Simulation summary

Cu (copper) (space group Fm3̄m, cubic), Fᵢ defect, P_HF = P_H₂ = 1 bar, solid solution only, compounds not considered by DFT-r2SCAN (remark: not checked against measurements) → base-10 logarithm of the solid solubility of fluorine at 100 °C in atoms per matrix atom -44.2, base-10 logarithm of the solid solubility of fluorine at 400 °C in atoms per matrix atom -26.4, base-10 logarithm of the solid solubility of fluorine at 800 °C in atoms per matrix atom -18.1
Ta (space group Im-3m), interstitial F, under 1 bar each of HF and H2, if no compound forms by DFT-r2SCAN (remark: not checked against measurements) → base-10 logarithm of the solid solubility of fluorine at 100 °C in atoms per matrix atom -16.2, base-10 logarithm of the solid solubility of fluorine at 400 °C in atoms per matrix atom -10.7, base-10 logarithm of the solid solubility of fluorine at 800 °C in atoms per matrix atom -8.1
Mo₃Al (space group Pm3̄n, cubic), Fᵢ defect, P_HF = P_H₂ = 1 bar, solid solution only, compounds not considered by r²SCAN+rVV10 on rescaled r²SCAN geometries (remark: not checked against measurements) → base-10 logarithm of the solid solubility of fluorine at 100 °C in atoms per matrix atom -55.8, base-10 logarithm of the solid solubility of fluorine at 400 °C in atoms per matrix atom -32.9, base-10 logarithm of the solid solubility of fluorine at 800 °C in atoms per matrix atom -22.1
Ag (metallic silver) (space group Fm3̄m, cubic), Fᵢ defect, P_HF = P_H₂ = 1 bar, solid solution only, compounds not considered by DFT-r2SCAN (remark: not checked against measurements) → base-10 logarithm of the solid solubility of fluorine at 100 °C in atoms per matrix atom -24.8, base-10 logarithm of the solid solubility of fluorine at 400 °C in atoms per matrix atom -15.7, base-10 logarithm of the solid solubility of fluorine at 800 °C in atoms per matrix atom -11.4
CoSi (cobalt monosilicide) (space group P2₁3, cubic), Fᵢ defect, p(F₂) = 1 bar, compound formation neglected by RPBE on rescaled r²SCAN geometries (remark: not checked against measurements) → base-10 logarithm of the solid solubility of fluorine at 100 °C in atoms per matrix atom -44.6, base-10 logarithm of the solid solubility of fluorine at 400 °C in atoms per matrix atom -26.6, base-10 logarithm of the solid solubility of fluorine at 800 °C in atoms per matrix atom -18.3
W (wolfram) (space group Im3̄m, cubic), Fᵢ defect, p(F₂) = 1 bar, compound formation neglected by DFT-r2SCAN (remark: not checked against measurements) → base-10 logarithm of the solid solubility of fluorine at 100 °C in atoms per matrix atom -43.4, base-10 logarithm of the solid solubility of fluorine at 400 °C in atoms per matrix atom -25.8, base-10 logarithm of the solid solubility of fluorine at 800 °C in atoms per matrix atom -17.7
Ni (space group Fm-3m), F trapped at a vacancy, ferromagnetic, vacancies in equilibrium, under 1 bar each of HF and H2, if no compound forms by RPBE (remark: not checked against measurements) → base-10 logarithm of the solid solubility of fluorine at 100 °C in atoms per matrix atom -46.4, base-10 logarithm of the solid solubility of fluorine at 400 °C in atoms per matrix atom -26.9, base-10 logarithm of the solid solubility of fluorine at 800 °C in atoms per matrix atom -17.8
Mo (molybdenum) (space group Im3̄m, cubic), Fᵢ defect, P_HF = P_H₂ = 1 bar, solid solution only, compounds not considered by PBEsol on rescaled r²SCAN geometries (remark: not checked against measurements) → base-10 logarithm of the solid solubility of fluorine at 100 °C in atoms per matrix atom -64.2, base-10 logarithm of the solid solubility of fluorine at 400 °C in atoms per matrix atom -37.5, base-10 logarithm of the solid solubility of fluorine at 800 °C in atoms per matrix atom -25.0
TaN (space group P-62m), interstitial F, under 1 bar of F2, if no compound forms by RPBE on rescaled r²SCAN geometries (remark: not checked against measurements; beyond the dilute limit, so only a formal value) → base-10 logarithm of the solid solubility of fluorine at 100 °C in atoms per matrix atom -0.8
TiAlN₂ (space group I4₁/amd, tetragonal), Fᵢ defect, F pushes one N aside and takes its lattice position, F₂ atmosphere at 1 bar, barring compound formation by r²SCAN+rVV10 on rescaled r²SCAN geometries (remark: not checked against measurements) → base-10 logarithm of the solid solubility of fluorine at 100 °C in atoms per matrix atom -29.8, base-10 logarithm of the solid solubility of fluorine at 400 °C in atoms per matrix atom -18.5, base-10 logarithm of the solid solubility of fluorine at 800 °C in atoms per matrix atom -13.1
OsAl (space group Pm3̄m, cubic), Fᵢ defect, p(F₂) = 1 bar, compound formation neglected by RPBE on rescaled r²SCAN geometries (remark: not checked against measurements) → base-10 logarithm of the solid solubility of fluorine at 100 °C in atoms per matrix atom -25.4, base-10 logarithm of the solid solubility of fluorine at 400 °C in atoms per matrix atom -15.6, base-10 logarithm of the solid solubility of fluorine at 800 °C in atoms per matrix atom -11.1
Pt (platinum) (space group Fm3̄m, cubic), F bound to a monovacancy, vacancies in thermal equilibrium, F₂ partial pressure of 1 bar, neglecting compound formation by PBEsol on rescaled r²SCAN geometries (remark: not checked against measurements; run without spin, though r2SCAN would give the crystal moments) → base-10 logarithm of the solid solubility of fluorine at 100 °C in atoms per matrix atom -11.7, base-10 logarithm of the solid solubility of fluorine at 400 °C in atoms per matrix atom -7.9, base-10 logarithm of the solid solubility of fluorine at 800 °C in atoms per matrix atom -6.0
Ru (space group P63/mmc), interstitial F, under 1 bar each of HF and H2, if no compound forms by PBEsol on rescaled r²SCAN geometries (remark: not checked against measurements) → base-10 logarithm of the solid solubility of fluorine at 100 °C in atoms per matrix atom -90.8, base-10 logarithm of the solid solubility of fluorine at 400 °C in atoms per matrix atom -52.5, base-10 logarithm of the solid solubility of fluorine at 800 °C in atoms per matrix atom -34.7